When an isolated pair of neutral Br and Sb atoms (lowest electronic state found, classical scattering by the repulsive part of the potential, by centre-of-mass energy) is calculated with scalar-relativistic Hartree-Fock (remark: not checked against measurements), the cross section for momentum transfer at an energy of 100 eV is 5.20 Å², the cross section for momentum transfer at an energy of 300 eV is 3.21 Å², the cross section for momentum transfer at an energy of 1000 eV is 1.78 Å² and the cross section for momentum transfer at an energy of 3000 eV is 0.926 Å².
When splitting of chemisorbed MoOBr into adsorbed MoO and a bromine adatom on Si-terminated Mo$_{3}$Si(110) is calculated with rev-vdW-DF2, the TS Mo···Br distance (bond cleavage) is 4.08 Å, the imaginary frequency of the transition state (magnitude, rigid slab) is 37 cm^-1, the net adsorbate charge at the transition state from Bader analysis is -1.15 e and the ZPVE correction to the forward barrier height is -0.01 eV.
We ran r2SCAN on an In atom (bonded to 5 O; to 6 O without the defect; 3.59 Å from the defect) at an O vacancy holding one H (charge +1; as H on metal; the missing O was bonded to 2 Ga and 1 Zn; nearest metals Ga at 1.8 Å, Ga at 2.1 Å, Zn at 2.7 Å, In at 3.6 Å and In at 3.9 Å) in low-density amorphous InGaZnO$_{4}$ (5.24 g/cm³) (remark: such values missed their lab check, which had only other elements; a learned potential made the glass) and found that its ¹¹⁵In NMR quadrupolar coupling parameter C_Q is -311 MHz and its quadrupolar asymmetry is 0.41.
When an Os$_{\mathrm{Hf}}$ center in monoclinic hafnium(IV) oxide (space group P2$_{1}$/c, No. 14) (net spin 2 μB at charge 0 and 1 μB at charge -1) is calculated with HSE06, the (0/1-) defect level above the top of the valence band is 3.55 eV and the (0/1-) defect level below the bottom of the conduction band is 2.17 eV.
We ran LAK ΔSCF on r2SCAN geometries on an O atom (neighbours Ga at 1.90 Å (which has 5 O), In at 2.12 Å (5 O), In at 2.17 Å (5 O), In at 2.35 Å (5 O); 3.16 Å from the defect) at an O vacancy (charge +2; the missing O was bonded to 2 In and 2 Zn; nearest metals In at 2.0 Å, Zn at 2.4 Å, In at 2.7 Å, Zn at 2.8 Å and In at 3.4 Å) in a-InGaZnO (In:Ga:Zn = 4:1:1) (remark: not checked against measurements; a learned potential made the glass; includes a lasting rearrangement of the glass; without the cell's charged background, about 0.2 eV higher per unit of positive charge) and found that its core-electron binding energy shift ΔCEBE of O 1s from the O mean in the defect-free film is 0.65 eV.
We ran PBEsol ΔSCF on r2SCAN+rVV10 geometries on a C atom (in C4H10AlO; bonded to 3 H and C; 3.7 Å above the adsorbate-free surface's top heavy atom) of reacted AlMe2(OiPr) (split into C4H10AlO (on Mo) and CH3 (on Mo)) on adsorbate-free Mo (110) facet (coverage 0.89 per nm²) (remark: not checked against measurements; other products may be lower) and found that its core-level C 1s binding-energy shift (relative to C bonded to 3 H and C in gaseous AlMe2(OiPr), after adding the adsorbate-free surface's work function) is -0.44 eV.
When Ti–N bond scission in Ti(OH)$_{3}$-NH$_{2}$ (oxidized Ti nitride surface cluster) by aqueous HF in the presence of H$_{3}$O⁺ (3 further explicit waters, etchant at 1 mol/L, its parts already together, a path on which the metal first binds the new group) is calculated with r2SCAN-D4/SMD//B3LYP-D4 (remark: this method missed its lab check; the change with temperature is unreliable; the metal has fewer neighbors than in many solids, so may react far more easily than its film; the metal may hold too few waters; ωB97M-V's barriers on metals are below measured ones), the log10 of the pseudo-first-order Eyring rate constant per bond in s⁻¹ at 80 °C and 1 mol/L preassociated etchant is 6.9.
We ran HSE06-D3(BJ)//r2SCAN+rVV10 on the reaction Mg* + WCl6(g) → [1 W in Mg's place, with 4 Cl adsorbed]* + MgCl2(g) at a top Mg atom (originally bonded to 5 O) on adsorbate-free MgO(100) (1.41 nm² cell) (remark: not checked against measurements) and found that its conversion reaction energy is -2.49 eV.
We ran scalar-relativistic LDA on a pair of neutral Rh and Pd atoms in vacuum (lowest electronic state found, relative to the separate atoms) (remark: not checked against measurements) and found that its interaction energy ΔE$_{int}$ at 0.8 Å is 554.4 eV, its interaction energy ΔE$_{int}$ at 0.9 Å is 326.4 eV, its interaction energy ΔE$_{int}$ at 1 Å is 198.0 eV, its interaction energy ΔE$_{int}$ at 1.1 Å is 122.8 eV, its interaction energy ΔE$_{int}$ at 1.2 Å is 76.80 eV and its interaction energy ΔE$_{int}$ at 1.3 Å is 47.02 eV.
When H$_{2}$S on clean C54-TiSi$_{2}$(001) (coverage 0.64 per nm², intact) is calculated with r2SCAN+rVV10 (remark: the thin slab distorts; the surface is metastable, as it has a lower form; at best metastable, as a reacted form is lower in r2SCAN+rVV10), the min. d(S–Ti), adsorbate S to surface Ti is 2.60 Å and the largest Δd(S-H) on adsorption is 0.009 Å.
We ran rev-vdW-DF2 on r2SCAN+rVV10 geometries on one Ta atom on free-standing monolayer h-BN with a single B vacancy (remark: the same calculation in r2SCAN+rVV10 missed its lab check) and found that its binding energy at the most stable site, relative to the free atom (positive = bound) is 11.76 eV, its energy at the top of the pass-through barrier, relative to the atom far from the sheet is -10.60 eV, its ΔE at the most stable site, relative to an adatom on the defect-free sheet is -11.09 eV and its transition-state energy of through-layer migration, adatom on the pristine layer as reference is -9.94 eV.
When wurtzite AlN with Sr on 12.5% of the cation sites and Si on 12.5% of the cation sites (stress-free, one quasi-random Al36Sr6Si6N48 cell, single domain) is calculated with HSE06 (remark: the same calculation in r2SCAN+rVV10 missed its lab check), the d$_{33}$ is 4.6 pm/V, the d$_{31}$ is -2.0 pm/V, the d$_{15}$ is -3.9 pm/V and the d$_{33,f}$ with in-plane substrate clamping, along c is 3.33 pm/V.
We ran PBEsol on Ru_Al at the Σ3 (111)[1$\bar{1}$0] STGB in CsCl-type NiAl (one solute atom per 0.57 nm²) (remark: not checked against measurements) and found that its change in Griffith work of interfacial separation per solute atom (Rice-Wang, negative if embrittling), solute kept at the site where cleavage finds it is 1.18 eV.
When the gas-phase reaction AlMe2(NEt2) → AlMe2 + NEt2 is calculated with PBE0-D3(BJ), the reactant Al-N distance to the leaving group is 1.782 Å, the total Mayer-Wiberg bond order to the leaving ligand is 0.93, the k$_{rel}$ (relaxed force constant) of the bond undergoing dissociation is 368 N/m, the atoms-in-molecules (AIM) charge on the leaving ligand in the reactant is -0.80 e and the non-ZPE-corrected dissociation energy to fragments in their unrelaxed geometries is 402 kJ/mol.
We ran r2SCAN+rVV10//rev-vdW-DF2 on acac_ad + NH$_{3}$_ad → Hacac_ad + NH$_{2}$_ad on the (10$\bar{1}$5) surface of Ru (Hacac: acetylacetone (enol), acac: acetylacetonate) (remark: the same calculation in rev-vdW-DF2 missed its lab check) and found that its reaction barrier referenced to the separately adsorbed reactants is 0.98 eV.
We ran rev-vdW-DF2 on AlCl* + H* → Al* + HCl* on the W(110) surface and found that its TS Al···Cl distance (bond cleavage) is 3.52 Å, its d(Cl–H) at the transition state for the incipient bond is 1.39 Å, its imaginary frequency of the transition state (magnitude, rigid slab) is 43 cm^-1, its net adsorbate charge at the transition state from Bader analysis is 0.51 e and its ZPVE correction to the forward barrier height is -0.05 eV.
We ran PBEsol ΔSCF on r2SCAN+rVV10 geometries on a C atom (bonded to 3 H and C) of intact adsorbed butanal on bare TiN (100) substrate (coverage 0.86 per nm²) (remark: not checked against measurements; the hole is probably overscreened in this small cell; a charge-transfer final state, so the main line may lie higher) and found that its core-level C 1s binding-energy shift (relative to C bonded to 3 H and C in gaseous butanal, after adding the adsorbate-free surface's work function) is -2.00 eV.
We ran r2SCAN on an O atom (bonded to 2 In, 1 Ga and 1 Zn; 3.90 Å from the defect) at interstitial H (charge -1; as a hydroxyl; nearest metals Zn at 2.3 Å, Ga at 2.5 Å, In at 2.7 Å, In at 2.7 Å and In at 2.7 Å) in amorphous In-Ga-Zn oxide (In:Ga:Zn = 3:2:1) (remark: not checked against measurements; a learned potential made the glass; it may ionize in a larger cell; metals trap two of the electrons, and in HSE06 such forms are almost never as stable as charge +1; includes a lasting rearrangement of the glass; without the cell's charged background, about 0.2 eV higher per unit of positive charge; with the core hole its sign may differ) and found that its initial-state O 1s core-level binding energy shift relative to the O average in the defect-free film is 0.43 eV and its O 1s binding energy shift without final-state effects, relative to the same atom in the absence of the defect is 0.06 eV.
When the gas-phase ion-pair process e⁻ + SiF(NH$_{2}$) → SiF⁺ + NH$_{2}$⁻ + e⁻ is calculated with ωB97M-V//ωB97X-D3(BJ) (remark: not checked against measurements), the thermochemical reaction threshold ΔE(0 K) is 11.19 eV.
We ran PBE0-D3(BJ)//ωB97X-D3(BJ) on gaseous WF4 (name: tungsten tetrafluoride) (remark: not checked against measurements) and found that its first vertical ionization energy is 9.85 eV, its adiabatic ionization energy is 8.81 eV, its EA_vert is 1.44 eV, its adiabatic electron affinity (AEA) is 1.99 eV and its anion VDE is 2.42 eV.
When wurtzite Al0.67Sc0.33N with Be on 4.17% of the cation sites and O on 4.17% of the anion sites (stress-free, one quasi-random Al30Sc16Be2N46O2 cell) is calculated with r2SCAN+rVV10, the longitudinal acoustic velocity along c (open circuit) is 8.82 km s⁻¹.
When 4H-SiC:B (P63mc, [B] = 1.0×10²¹ cm⁻³, 2.08% of Si sites) (periodic array of neutral dopants, site beside 4 C (hexagonal), at the undoped r2SCAN lattice, site symmetry 3m, no spin-orbit coupling) is calculated with TASK on r2SCAN geometries (remark: not checked against measurements; another form is close in energy, and other methods may prefer it), the number of delocalised holes introduced per dopant is 1.
We ran PBE0-D3(BJ) on the gas-phase reaction Co(MeCp)(C2H4)2 + H2 → CoH(C2H4)2 + MeCpH and found that its imaginary frequency of the transition state (absolute value) is 1009 cm^-1, its R(H-H) at the transition state, bond breaking is 1.131 Å, its Co···C separation in the TS structure for the bond undergoing scission is 2.236 Å, its r‡(C···H), forming is 1.423 Å and its r‡(Co···H), forming is 1.539 Å.
We ran r2SCAN+rVV10 on In-doped wurtzite AlN with In on 8.33% of cation sites ((0001) film at 0% biaxial strain, one quasi-random Al44In4N48 cell) (remark: this method missed its lab check) and found that its squared thickness-mode coupling factor k_t² is 6.3 %.